First-principles data

- Pt(111)-(2×2) with 0.25 ML of O in fcc sites, surface Pt atom (bonded to 9 Pt, and to Cl of the adsorbate; 1.2 Å below the adsorbate-free surface's top heavy atom) beside reacted SiMe3Cl (split into C3H9Si (on O) and Cl (on Pt)), θ = 0.94 nm⁻²: r²SCAN ΔSCF on r²SCAN+rVV10 geometries (remark: its lab check passed, but had no case like this; other products may be lower) EB(Pt 4f7/2) (EF = 0, calibrated to one experimental line) 71.26 eV, Pt 4f7/2 core-level shift with respect to the substrate line 0.19 eV, initial-state component of the Pt 4f7/2 binding energy shift with respect to the substrate line 0.04 eV, final-state (screening) contribution to the Pt 4f7/2 binding energy shift from the substrate line 0.15 eV